Simulation summary

At the r2SCAN+SOC level, V3Zn4 (P6/mmm) shows an average volume per atom of 14.2 Å³/atom.
At the r²SCAN level, Ag$_2$Cu$_3$Al$_2$ (No. 12) (uniaxial [001] strain of -3%) shows an average DOS within approximately ±0.2 eV of the Fermi level of 0.253 states/eV per atom, a strain energy per atom of 0.733 meV atom⁻¹ and a σ (uniaxial, tension positive) of -0.569 GPa.
At the HSE12 level, Ti$_3$VC$_2$As$_2$ (No. 156) shows a calculated band-gap energy of 0.00 eV.
According to GGA-PBEsol, KBrCl$_2$ (No. 166) has an electron effective mass m* of 1.11 mₑ.